Simulation summary

When Mg3Lu4Al [P4/mmm] is calculated with MS-B86bl, the N(E) within ~0.2 eV of EF is 0.769 states/eV per atom.